Simulation summary

We ran DFT-r2SCAN on Zn₂Cu₂Ca₃P₄ [P3̄m1] and found that its density is 4.07 g/cm³, its energy above competing phases is 0 meV/atom and its cohesive energy is 3.71 eV/atom.